a 2-atom Pd cluster on Al(111), lowest form found, unreacted with the surface | r2SCAN+rVV10 (remark: this method missed its lab check) | binding energy per atom against isolated adatoms (positive if bound): 0.09 eV | energy to detach one atom as an isolated adatom: 0.18 eV | binding energy per atom against free atoms (positive if bound): 4.68 eV
bare Cu(111), Cl atom (bonded to 3 Cu of the surface; one of 2 alike) of the adsorbed product of the step SiH2Cl* → SiH2* + Cl* (earlier: SiH2Cl2 dissociates at its bond to Cl), coverage 1.14 per nm² | r2SCAN on r2SCAN+rVV10 geometries (remark: the product may have lower forms) | Bader charge of Cl (ground state): -0.55 e | Bader charge of Cl (with the core hole, counting its charge): -0.03 e | adsorbate's gain of Bader electrons with the core hole (which overstates the charge transfer): 0.58 | range of the initial-state Cl 2p3/2 shifts over the like atoms (highest less lowest): 0.06 eV
reaction of Si(SiH3)2F-SiH3 with H2O2/HF in water (Si-Si bond oxidation, silicon cluster model), 3 additional explicit water molecules, 1 M preassociated etchant, stepwise oxidation | ωB97M-V/SMD//B3LYP-D4 (remark: this method missed its lab check; the change with temperature is unreliable) | Gibbs energy barrier at 80 °C (largest rise from the reactants or any minimum reached first): 98.1 kJ/mol | log10 of the Eyring rate per bond in s⁻¹ (80 °C, 1 mol/L of preassociated etchant): -1.6
α-Al2O3, lanthanum-for-aluminum substitution paired with a carbon-for-aluminum substitution, q = -2, S = 1/2, approximately C1 symmetry | HSE | net spin on all the Al atoms: 0.04 electrons | net spin on all the C atoms: 0.72 electrons | net spin on all the La atoms: 0.01 electrons | net spin on all the O atoms: 0.23 electrons
monoclinic ZrO2, fluorine at an interstitial site paired with a gallium-for-zirconium substitution, charge -1, spin 1/2, about C1 symmetry, nucleus: Ga with 4 O at 1.90 to 1.97 Å, part of the defect, 3.56 Å from the atom with the most spin | PBEsol on HSE06 geometries (remark: this charge is never the stable one; the isotropic part lacks core polarization) | isotropic ⁶⁹Ga hyperfine coupling a: -1.03 MHz | axial ⁶⁹Ga hyperfine coupling b (A∥ = a + 2b): 0.26 MHz
Pd2Si (P-62m), manganese hopping between interstitial positions | r²SCAN | Bader charge of Mn (in the lowest state): 0.83 e | magnetic moment of Mn (in the lowest state): 4.07 μB | relaxation volume (in the lowest state): 17.5 Å³ | shortest Mn-Pd distance (in the lowest state): 2.50 Å | shortest Mn-Si distance (in the lowest state): 2.61 Å
rutile SnO2 (P42/mnm), nitrogen-for-oxygen substitution, spin magnetic moments of 2 and 1 μB in charge states +1 and 0, respectively | DD-r2SCAN (remark: one charge is never the lowest (negative U); such values missed their lab check) | relaxation energy (charge +1, from the geometry of charge 0): 1.02 eV | Huang Rhys factor (charge +1, from the geometry of charge 0): 33 | effective phonon energy (charge +1, along the +1/0 configuration coordinate): 25 meV | relaxation energy (charge 0, from the geometry of charge +1): 1.49 eV | Huang Rhys factor (charge 0, from the geometry of charge +1): 38 | effective phonon energy (charge 0, along the +1/0 configuration coordinate): 36 meV
fluorinated monoclinic HfO2(001), with 7.6 bridging F per nm², surface Hf atom (bonded to 4 O and 2 F, and to F of the adsorbate; 1.1 Å below the adsorbate-free surface's top heavy atom) beside intact adsorbed CHF3, coverage 0.95 per nm² | r2SCAN+rVV10 (remark: one of several forms of this termination; the surface is metastable, as it has a lower form) | shortest bond length Hf-O: 1.93 Å | longest bond length Hf-O: 2.20 Å | shortest bond length Hf-F: 2.09 Å | longest bond length Hf-F: 2.16 Å | bond length Hf-F (to the adsorbate): 2.39 Å
amorphous phase of Zn2SiO4, reaction Zn-O + CH3OH → Zn-OCH3 + H-O of one molecule with one Zn-O bond, at one 1.94 Å bond chosen for a low-lying TS, where the attacked Zn has 4 O neighbors and the leaving O has 1 Si and 2 Zn, at 91° and 164° to the bond | r2SCAN+rVV10 (remark: a learned potential made the glass; other bonds change too; counted from a lower form of the glass) | zero-point correction to the energy of the molecule beside the bond before it reacts (relative to the free gas and the empty glass): 0.11 eV
Ge(111), with one H on each top Ge atom, band of the umbrella of CH3 bonded to Si (3 modes per cell) at the reacting site after the step Ge-H* + SiMe3(NMe2) → Ge-SiMe3* + HNMe2, 1.2 nm² cell | GGA-PBEsol (remark: the product may have lower forms) | harmonic wavenumber (intensity-weighted mean): 1209 cm-1
In-Ga-Zn oxide (amorphous, 3:1:1 metal atomic ratio), O atom (of a hydroxyl; neighbours Ga at 1.93 Å (which has 5 O), Ga at 2.11 Å (6 O), In at 2.62 Å (6 O); H at 0.982 Å; 0.98 Å from the defect) at interstitial H (charge +1; as a hydroxyl; nearest metals Ga at 2.4 Å, In at 2.6 Å, Ga at 2.6 Å, In at 2.9 Å and In at 2.9 Å), 1 eV broadening, energies calibrated against the measured ZnO peak | LAK with a full core hole on r2SCAN geometries (remark: such values missed their lab check; a learned potential made the glass) | onset of the O K-edge absorption (where the cross-section reaches 0.25 Mb): 533.84 eV | centroid of the O K-edge absorption (over 528 to 548 eV): 539.44 eV | peak energy of the O K-edge absorption (1st of 2 peaks): 537.3 eV | peak energy of the O K-edge absorption (2nd of 2 peaks): 543.7 eV
amorphous phase of HfAl2O5, one Ar atom, at one cell's bottleneck, in a ring of 4 Al, 1 Hf and 5 O atoms, centred 0.97 Å from the nearest atom of the undisturbed glass, closest contact Ar to Al 2.41 Å | transition-state theory on r2SCAN+rVV10 (remark: not checked against measurements; a learned potential made the glass; bonds of the glass change; a lower path may be missing; uncertain by an order of magnitude or more; a real film may be far more permeable) | log10 of the permeability in mol/(m s Pa) (that cell's, dilute gas, 25 °C): -103.6 | log10 of the permeability in mol/(m s Pa) (that cell's, dilute gas, 200 °C): -70.6 | log10 of the permeability in mol/(m s Pa) (that cell's, dilute gas, 400 °C): -53.9
amorphous gallium zinc oxide (1:1 Ga:Zn) with one O replaced by N, in place of an O atom that had two Ga neighbors at 1.85 and 1.89 Å and one Zn neighbor at 1.97 Å | r²SCAN (remark: a learned potential made the glass; not checked against measurements, and a related check on crystals missed; a single hole may be bound too weakly; one site in one model; includes a lasting rearrangement of the glass) | transition level below conduction band (0/-1): 1.28 eV | transition level above valence band (0/-1): 0.33 eV
NH2/NH-terminated a-Si3N4 (4.3 NH2 nm⁻², 4.3 NH nm⁻²), etch step (*N)2(*NH)SiF + HF(g) + HF(g) → (*N)2SiF2 + *NH2 + HF(g) (HF breaking the Si-N back bond (to *NH), with a second HF as the proton's relay), reacting Si: initial d(Si-F) = 1.61 Å, d(Si-N) = 1.70, 1.78, 1.82 Å, 1.70 Å bond broken, 1.16 nm² supercell | HSE06-D3(BJ)//r2SCAN+rVV10 (remark: r2SCAN+rVV10 missed its lab check on barriers; a higher saddle may lie on the way; a proton is already shared or passed in the adsorbed state; its edge-sharing tetrahedra may be unusually reactive; one patch of a glass that a learned potential made; one site of one small amorphous model; the path runs on past a lower adduct; the saddle covers only a later part of the step; the surface is metastable, as it has a lower form) | activation barrier (from the adsorbed state): 2.43 eV | overall barrier (largest rise from any state to a later one, desorption included): 2.96 eV
A-La2O3, hydrogen at an interstitial site paired with a hafnium-for-lanthanum substitution, charge -1, spin 1/2, about Cs symmetry, nucleus: La with 7 O at 2.36 to 2.84 Å, 3.86 Å from the atom with the most spin | DD-PBE0 on HSE06 geometries (remark: a lower, rearranged state exists; the cell is far too small for this state) | net spin on the atom (in its Voronoi cell): 0.061 electrons
ZnTe (F-43m), Al on Zn's site next to interstitial H, charge 0, C3v symmetry, local vibrational mode: the 2nd highest of 3, a bend or wag of H across its bond to Al, 2-fold degenerate | r²SCAN | harmonic wavenumber: 717 cm-1 | harmonic wavenumber (64-site cell, one k-point): 726 cm-1 | harmonic wavenumber (D in place of the defect's H): 510 cm-1
self-trapped holes (a peroxide at charge +2) in amorphous Ga-Zn oxide (Ga:Zn = 1:5), charge +2, as a peroxide ion, with O bonded to Ga at 1.94 Å, Zn at 2.22 Å, and O bonded to Zn at 1.98 Å, Zn at 2.05 Å | r²SCAN (remark: a learned potential made the glass; the holes would rather be in the valence band) | O-O bond length: 1.483 Å | highest harmonic wavenumber of the defect's atoms, with the host held: 846 cm-1 | mean Bader charge of that O: -0.70 e
gaseous GeEt2Cl2, name: dichlorodiethylgermane | G0W0@ωB97X-D3(BJ)//ωB97X-D3(BJ) (remark: not checked against measurements) | binding energy of occupied level 14 (counted from the highest, with levels of like energy grouped): 20.6 eV | binding energy of occupied level 15 (counted from the highest, with levels of like energy grouped): 21.1 eV | binding energy of occupied level 16 (counted from the highest, with levels of like energy grouped): 24.4 eV | binding energy of occupied level 17 (counted from the highest, with levels of like energy grouped): 24.4 eV | binding energy of occupied level 18 (counted from the highest, with levels of like energy grouped): 25.2 eV
(101) surface of α-cristobalite SiO2 with 4.9 Q³ silanols/nm², band of the Hf-O stretch of OH bonded to Hf (mixed with the bend of OH bonded to Hf; the 3rd highest in wavenumber of 3 such; 2 modes per cell) at the reacting site before the step Hf-O-H* + AlMe3 → Hf-O-AlMe2* + CH4 (earlier: HfCl4 binds at O-H and loses Cl as HCl, then H2O replaces the grafted group's Cl with OH, releasing HCl (three times)), computational cell 1.6 nm² in area | GGA-PBEsol (remark: not checked against measurements; rough, from few k-points) | infrared intensity (per cell, summed over both in-plane directions): 420 km/mol
amorphous phase of Al2SiO5, reaction Si-O + H2 → Si-H + H-O of one molecule with one Si-O bond, one reaction site chosen for a low transition state: 1.57 Å bond, attacked Si 4-fold coordinated by O, leaving O linked to 1 Si and 1 Al at 147° from the bond | r2SCAN+rVV10 (remark: barely checked against measurements; a learned potential made the glass; other bonds change too; probably about 0.2 eV too low, to judge by coupled cluster on molecules; the search is unsure in glasses with a metal; the highest of 2 saddles; the attacked bond doesn't fully break) | transition-state energy (relative to the free gas and the empty glass): 1.42 eV | activation barrier (from the molecule's lowest state beside the bond): 1.34 eV
Si(100)-(2×1), with one NH2 and one H on each dimer, and every NH2 on the same side of the row, reaction N-H* + SiH2(NEt2)2 → N-SiH2(NEt2)* + HNEt2 (first ligand exchange), 1.18 nm² cell | r2SCAN+rVV10 | length of the new Si-N bond in the product: 1.77 Å
Cl substituting for Cu at the coincidence interface of Al-terminated θ-CuAl2(001) with Ti(0001), one solute atom per 1.08 nm², matched at 3:15 surface cells, rotated by 15°, Ti strained by 0.1% and -3.6% | r²SCAN (remark: not checked against measurements; an idealized interface, with no sites tried inside the Ti; the partner has distorted; may depend strongly on the coverage; the host has moments that may be an artifact; the interface was relaxed in a higher electronic state; the conductor would break within itself first; the fracture surfaces are metastable) | free-surface segregation energy from its most stable form, off the lattice sites beside an empty Cu site, in bulk CuAl2 (negative if bound) (solute on the CuAl2 fracture surface): -3.13 eV
Zn(C2H5)2 adsorbed on Mo(110) precovered with 5.3 I per nm², 1.12 nm² cell | r2SCAN+rVV10//rev-vdW-DF2 (remark: the same calculation in rev-vdW-DF2 missed its lab check on clean surfaces) | adsorption energy (negative if bound): -1.19 eV
InAl3P4 (P-43m), interstitial N, an ordered alloy | DD-RSH-CAM | distance from the N atom to its nearest neighbour, P (charge +2): 1.65 Å | distance from the N atom to its nearest neighbour, P (charge +1): 1.74 Å | distance from the N atom to its nearest neighbour, P (charge 0): 1.66 Å | distance from the N atom to its nearest neighbour, P (charge -1): 1.71 Å
cyclic C(CH2CH3)CH2CH2CH2CH2 adsorbed on the Rh(100) surface | RPBE//rev-vdW-DF2 (remark: the same calculation in rev-vdW-DF2 missed its lab check) | formation energy (against CH4(g) and H2(g)): 6.91 eV
wurtzite GaN (P63mc), F on N's site next to Mn on Ga's site, charge +2, spin 2, about Cs symmetry, nucleus: N with 1 Mn at 1.92 Å and 3 Ga at 1.97 to 1.98 Å, 1.92 Å from the atom with the most spin | DD-PBE0 on HSE06 geometries | isotropic ¹⁴N hyperfine coupling a: -2.69 MHz | axial ¹⁴N hyperfine coupling b (A∥ = a + 2b): -1.48 MHz | quadrupole coupling eQVzz/h of ¹⁴N: 0.94 MHz | net spin on the atom (in its Voronoi cell): -0.051 electrons
short-circuited TiN(111)/Hf0.5Zr0.5O2(001)/TiN(111) capacitor with a polar Pca2_1 film and N-terminated electrodes, 8 cation planes thick, ordered alloy, rock-salt TiN strained to fit the film, abrupt single-domain model, polarization counted from cubic fluorite, with 1/2 O added and 1/2 H added for each outermost cation at its top interface, polarized away from the top interface | r2SCAN+rVV10 (remark: not checked against measurements) | mean out-of-plane polar cation-anion offset in the bulk: 0.29 Å
reaction Cu(P(CH3)3)(acac)* → Cu(acac)* + P(CH3)3* on Al-terminated θ-CuAl2(001) precovered with 1.6 acac per nm², 1.83 nm² cell, acac: acetylacetonate | harmonic transition-state theory on rev-vdW-DF2 (remark: this method missed its lab check on clean surfaces' barriers; the surface itself rearranges; an adsorbed state may be short-lived; it may split as it lands; the saddle has no imaginary mode on a rigid slab; may be too fast, as any rise to the separated fragments isn't counted) | log10 of the forward rate constant in s⁻¹ (200 °C): 4.7 | log10 of the forward rate constant in s⁻¹ (300 °C): 6.1 | log10 of the forward rate constant in s⁻¹ (400 °C): 7.0
unsupported 6-cation-layer Hf0.5Zr0.5O2 (-111) slab cleaved from the monoclinic P21/c phase, Hf and Zr in alternate planes, bare, 2 Ga on Hf sites and 1 O vacancy per 44 Å² cell, dopants in the outermost cation layer | PBEsol on r2SCAN+rVV10 geometries (remark: the same calculation in r2SCAN+rVV10 missed its lab check) | segregation energy from the film's middle (negative if favorable): -0.757 eV per Ga
amorphous InGaO_x (In/Ga = 1/2), O atom (bonded to 3 Ga; 2.82 Å from the defect) at an O vacancy holding one H (charge -1; as H on metal; the missing O was bonded to 3 Ga; nearest metals Ga at 2.0 Å, Ga at 2.0 Å, Ga at 2.6 Å, In at 3.2 Å and Ga at 3.3 Å) | r²SCAN (remark: such values missed their lab check; a learned potential made the glass; metals trap two of the electrons, and in HSE06 such forms are almost never as stable as charge +1) | quadrupole coupling C_Q of ¹⁷O: 4.28 MHz | field-gradient asymmetry η: 0.47
initially clean anatase TiO2(001) after adsorption of 10.9 HCl/nm², periodic surface cell, 1.28 nm² in area | HSE06//r2SCAN+rVV10 (remark: a rebuilt layer, which a real surface needn't reach; the starting surface has a lower form) | highest occupied level of the slab's upper half (relative to vacuum): -8.74 eV | lowest unoccupied level of the slab's upper half (relative to vacuum): -5.33 eV
amorphous InZnO_x (In/Zn = 5/1), O atom (neighbours In at 2.12 Å (which has 5 O), In at 2.19 Å (4 O), In at 2.33 Å (5 O), Zn at 2.37 Å (4 O); 2.43 Å from the defect) at an O vacancy (charge +2; the missing O was bonded to 3 In; nearest metals In at 2.3 Å, In at 2.5 Å, In at 2.8 Å, In at 3.2 Å and In at 3.2 Å) | r²SCAN (remark: such values missed their lab check; a learned potential made the glass) | quadrupole coupling C_Q of ¹⁷O: 2.88 MHz | field-gradient asymmetry η: 0.68